DFT results

Q: What does harmonic transition-state theory on r2SCAN+rVV10//rev-vdW-DF2 give for the loss of one Cl atom from adsorbed SiHCl3 to the Ru(0001) surface, leaving SiHCl2* and Cl* (remark: the same calculation in rev-vdW-DF2 missed its lab check on barriers; it probably has a faster way to split; the saddle is mainly another motion than the bond's breaking; further bonds break past the saddle)?
A: The log10 of the rate constant of the forward reaction in s⁻¹ at 200 °C is 10.6, the log10 of the rate constant of the forward reaction in s⁻¹ at 300 °C is 10.9, the log10 of the rate constant of the forward reaction in s⁻¹ at 400 °C is 11.2, the 300 °C reverse rate constant per site at unit coverages, log10(k/s⁻¹) is -15.3 and the reactive sticking coefficient at 300 °C (log10) is 0.0.

Q: What does r2SCAN+rVV10 give for the band of the symmetric Si-H stretch of SiH3 bonded to Ge (2 modes per cell) at the reacting site after the step Si2H6(g) → SiH3* + SiH3* (at two bonded surface atoms (bare Ge and bare Ge)) on Si(110) slab with H atoms on the remaining surface sites (1.3 nm² supercell) (remark: the product may have lower forms)?
A: The min. harmonic freq. in the band is 2189 cm^-1, the max. harmonic freq. in the band is 2195 cm^-1, the harmonic frequency (E ⊥ surface) is 2195 cm^-1 and the harmonic wavenumber for an electric field parallel to the surface is 2189 cm^-1.

Q: What does ωB97M-V/SMD//B3LYP-D4 with no outer waters give for the aqueous conversion of [Ga(C5H7O2)(OH)(H2O)3]⁺ (octahedral, singlet, ligand bound by 2 carbonyl O) to [Ga(C5H7O2)(OH)(H2O)2]⁺ (trigonal bipyramidal, singlet, ligand bound by 2 carbonyl O) (balanced by liquid water; ligand, in any protonation state: acetylacetonate) (remark: not checked against measurements)?
A: The standard Gibbs energy difference (products − reactants) at 25 °C is 12.7 kJ mol⁻¹.

Task: estimate the ωB97M-V//ωB97X-D3(BJ) result for the gas-phase dissociative ionization e⁻ + CoCp(NH3) → Co(NH3) + Cp⁺ + 2 e⁻ (remark: not checked against measurements; a ground state's spin is unsure).
Answer: thermochemical threshold at 0 K 11.81 eV

Q: What does LAK on r2SCAN+rVV10 geometries give for 2H-MoSe2 (P63/mmc) with a substitutional Nb_Mo density of 6.7×10²⁰ cm⁻³ (4.17% of the Mo sublattice) (bulk layered material, ordered neutral dopants, lattice constants fixed at pristine r2SCAN+rVV10 values, SOC neglected) (remark: not checked against measurements)?
A: The EF depth below EV (undoped host in the RBA, same hole density p) is 0.292 eV and the DOS at the Fermi level in the rigid-band approximation (undoped host, same hole density) is 3.9e+21 per eV per cm³.

Q: What does r2SCAN-D4//ωB97X-D3(BJ) give for the F-loss channel forming AsF3⁻ in DEA to gaseous AsF4 (remark: not checked against measurements)?
A: The thermochemical threshold at 0 K is 1.00 eV.

Task: estimate the RPBE//rev-vdW-DF2 result for the reaction Ir(CH2CHCH2)(CO)3* → Ir(CH2CHCH)(CO)3* + H* on Al/Ir-terminated IrAl(110).
Answer: activation energy (Ea) relative to the adsorbed reactant state 0.90 eV and energy of the activated complex relative to the reactant in the gas phase -0.79 eV

Task: estimate the ωB97M-V//ωB97X-D3(BJ) result for the gas-phase dissociation SnHF2⁺ → SnF2⁺ + H (remark: not checked against measurements).
Answer: dissociation energy at 0 K 2.94 eV

Task: estimate the RPBE on rescaled r2SCAN geometries (VASP) result for Cd_Al at the (111) intrinsic stacking fault in Al (Fm-3m, No. 225) (remark: not checked against measurements).
Answer: ΔE_seg (site adjacent to the fault plane, nearest position, negative = segregation favored) -0.028 eV

Task: estimate the DD-PBE0 result for hydrogen-occupied oxygen vacancy (one H) in a-In-Ga-Zn-O, metal atomic ratio In:Ga:Zn = 2:3:1 (mean of the values at the individual sites) (remark: a learned potential made the glass; not checked against measurements; in r2SCAN it would probably ionise first at some sites).
Answer: lowest elementary-step barrier for H leaving a metal to become a hydroxyl, charge +1 1.35 eV and lowest barrier for a single H hop between metal atoms, charge state +1 1.27 eV

Task: estimate the r2SCAN+rVV10 result for a 2-atom Pd cluster on bare NiSi(010), in the setting Pnma, whose b is the shortest axis (lowest-energy structure found, surface reactions included) (remark: this method missed its lab check; may include a change of the surface itself; it reacts with the surface, and a lower structure may well be missing; the thin slab distorts; the surface is metastable, as it has a lower form).
Answer: binding energy per atom relative to isolated adatoms (positive = bound) 0.02 eV and Eb/n relative to isolated gas-phase atoms (positive = bound) 5.36 eV

Task: estimate the HSE06 ΔSCF on r2SCAN geometries result for an O atom (neighbours Ga at 1.85 Å (which has 4 O), Ga at 1.89 Å (4 O), Zn at 1.98 Å (4 O)) in amorphous InGaZnO_x (In/Ga/Zn molar ratio 1/3/2) (sample 1, generated by quenching, no defect introduced) (remark: not checked against measurements; a learned potential made the glass).
Answer: oxygen 1s core-level binding energy minus its mean value in the film without defects 0.11 eV

Q: What does r2SCAN meta-GGA give for a Ga atom (bonded to 4 O at 1.84 to 1.89 Å) in amorphous InGaZnO4 of low density (5.53 g/cm³) (defect-free, quenched sample 6) (remark: such values missed their lab check; a learned potential made the glass)?
A: The ⁷¹Ga quadrupolar coupling constant C_Q is 19.8 MHz and the quadrupolar asymmetry is 0.63.

Q: What does ωB97M-V/SMD//B3LYP-D4 give for the sixth intermediate in the aqueous cleavage of the Si-N bond of Si(NH2)2F-NHSiH3 (a cluster model of silicon nitride) by H2SO4 (3 further explicit waters, etchant at 1 mol/L, its parts already together, associative path; at this point: adduct)?
A: The Si(central)–N(leaving) Wiberg index is 0.47, the IAO-derived charge of the silicon center is 1.81 e and the IAO atomic charge on the departing N atom is -0.93 e.

Task: estimate the HSE06 on r2SCAN geometries result for an O atom (bonded to 1 In, 1 Ga and 1 Zn at 1.82 to 2.16 Å) in amorphous In-Ga-Zn oxide (In:Ga:Zn = 2:2:1) (defect-free, quenched sample 1) (remark: such values missed their lab check; a learned potential made the glass).
Answer: ¹⁷O QCC (C_Q) 4.64 MHz

Task: estimate the r2SCAN+rVV10//rev-vdW-DF2 result for the reaction cyclo[CH2CH2CH2CHCH]* → cyclo[CH2CH2CHCHCH]* + H* on Ni-terminated δ-Ni2Si(100) (axes b < a < c) (remark: not checked against measurements).
Answer: energy change of the surface reaction, each species adsorbed on its own 0.41 eV

Q: What does rev-vdW-DF2 give for the reaction Ta(CH3)2* → Ta(CH3)* + CH3* on Al-terminated Al3Ta(110) (remark: this method puts whole depositions too far uphill)?
A: The energy change of the surface reaction, each species adsorbed on its own is 0.53 eV.

Q: What does LAK give for LaNiPO (P4/nmm, No. 129) (geometry optimized at the r²SCAN level)?
A: The resistivity–mean free path product for transport along a, constant-λ approximation is 11.6 ×10⁻¹⁶ Ω m², the product of bulk resistivity and electron mean free path for current along c, with constant mean free path is 1800 ×10⁻¹⁶ Ω m² and the resistivity-mean free path product ρλ in the constant-λ approximation (from the orientationally averaged conductivity) is 17.4 ×10⁻¹⁶ Ω m².

Task: estimate the ωB97M-V//ωB97X-D3(BJ) result for the gas-phase electron-impact dissociative ionization e + FeI2(CO)3 → FeI(CO)3⁺ + I + 2e (remark: not checked against measurements; a ground state's spin is unsure).
Answer: thermochemical threshold at 0 K 9.15 eV

Task: estimate the HSE06 hybrid DFT result for the Hf_Al defect in In3AlAs4 (P-43m, No. 215) (alloy with ordered site occupancies) (remark: this method missed its lab check).
Answer: maximum stable charge state, q_max 1 e and lowest stable net charge 0.00 e

Q: What does ωB97M-V//ωB97X-D3(BJ) give for the gas-phase dissociation WEtF5⁺ → WEtF4⁺ + F (remark: not checked against measurements)?
A: The dissociation energy at 0 K is 2.77 eV.

Task: estimate the BEEF-vdW on rev-vdW-DF2 geometries result for an ordered monolayer of the phosphonic acid C4H11O3P (R-PO(OH)2 → RPO3* + H2, R = butyl) on clean Co(0001) (1-molecule cell, 3.81 molecules/nm²) (remark: this kind of calculation missed its lab check; such changes were mostly too negative).
Answer: work function shift relative to the uncoated surface -0.61 eV

Task: estimate the r2SCAN+rVV10 result for Mg adatom on a free-standing 1T-PtSe2 monolayer with a nearest-neighbour Se divacancy across the layer, one vacancy in the top and one in the bottom face (at the highest point of the minimum-energy path through the sheet).
Answer: deformation energy of the sheet 2.34 eV

Task: estimate the r2SCAN meta-GGA result for the Cr_Ba defect in rhombohedral BaTiO3 (R3m, No. 160).
Answer: no. of unpaired electrons for defect charge +4 0.0, no. of unpaired electrons for defect charge +3 1, no. of unpaired electrons for defect charge +1 3, no. of unpaired electrons for defect charge 0 4, on-site magnetic moment of Cr in the +3 charge state, integrated over the PAW sphere 1.06 μ_B and on-site magnetic moment of Cr in the +1 charge state, integrated over the PAW sphere 2.66 μ_B

Q: What does RPBE ΔSCF on r2SCAN+rVV10 geometries give for a Cl atom (bonded to Al and 2 Ni of the surface) of reacted SiHCl3 (split into Cl2HSi (on Ni) and Cl (on Al and Ni)) on clean NiAl(110) surface (θ = 1.08 nm⁻²) (remark: its lab check passed, but had no case like this; other products may be lower)?
A: The binding energy Eb of the chlorine 2p3/2 level with respect to the Fermi energy after calibration to one experimental line is 198.91 eV.

Task: estimate the CCSD(T)//ωB97X-D3(BJ) result for the gas-phase dissociative ionization e⁻ + TeCl(NHMe) → Te(NHMe)⁺ + Cl + 2 e⁻ (remark: not checked against measurements; a ground state's spin is unsure).
Answer: thermochemical threshold at 0 K 10.43 eV

Q: What does r2SCAN+rVV10//rev-vdW-DF2 give for the reaction CpH* → (Cp)* + H* on Si-terminated hexagonal MoSi2(10-11) (remark: not checked against measurements)?
A: The energy change of the surface reaction, each species adsorbed on its own is 0.23 eV.

Q: What does rev-vdW-DF2 give for incoming Br atom adsorbed on Mo(110) with 5.3 Br per nm² already on the surface (1.12 nm² surface supercell) (remark: the layer rearranges into a higher form than its reference, and a lower one may exist)?
A: The Bader charge on the adsorbate (net) is -0.48 e, the ΔΦ (after minus before adsorption) is -0.05 eV and the highest harmonic vibrational frequency of the adsorbate is 160 cm^-1.

Task: estimate the harmonic transition-state theory on optB88-vdW//rev-vdW-DF2 result for B2* → 2 B* on Al/Sc-terminated Al3Sc(111) (remark: the same calculation in rev-vdW-DF2 missed its lab check on barriers; the surface itself rearranges; an adsorbed atom has sunk below the surface; the saddle has no imaginary mode on a rigid slab).
Answer: log10 of the rate constant of the forward reaction in s⁻¹ at 200 °C -15.0, log10 of the rate constant of the forward reaction in s⁻¹ at 300 °C -10.0, log10 of the rate constant of the forward reaction in s⁻¹ at 400 °C -6.6 and 300 °C reverse rate constant per site at unit coverages, log10(k/s⁻¹) -3.1

Task: estimate the r2SCAN meta-GGA result for an O atom (bonded to 1 In, 1 Ga and 1 Zn; 3.29 Å from the defect) at an O vacancy (charge 0; the missing O was bonded to 1 In, 2 Ga and 1 Zn; nearest metals Ga at 1.7 Å, Ga at 1.7 Å, Zn at 1.8 Å, In at 2.7 Å and Ga at 3.2 Å) in amorphous In-Ga-Zn oxide (In:Ga:Zn = 1:3:6) (remark: not checked against measurements; a learned potential made the glass; with the core hole its sign may differ).
Answer: initial-state O 1s core-level binding energy shift relative to the O average in the defect-free film -0.12 eV and change in the atom's initial-state O 1s binding energy on introducing the defect -0.01 eV

Task: estimate the DFT (PBEsol) result for off-center Zr on Al's site in CuAl2 (I4/mcm) (remark: not checked against measurements; a host atom left its site as it relaxed).
Answer: E_f − E_f,min for Zr sites, Cu-rich limit bounded by zero native defect formation energy 0.00 eV, E_f − E_f,min for Zr sites, Al-rich limit bounded by zero native defect formation energy 0.00 eV and formation energy relative to the most stable Zr site, at the midpoint of the chemical potential range 0.00 eV

Q: What does r2SCAN meta-GGA give for interstitial H in amorphous In-Ga-Zn-O with an In:Ga:Zn atomic ratio of 5:1:6 (sample #6, 162 atoms) (remark: a learned potential made the glass; not checked against measurements; the RPA puts such levels lower in energy)?
A: The (+1/-1) transition level below the conduction band minimum (most stable site for each charge state, hydride only for charge -1) is -1.06 eV.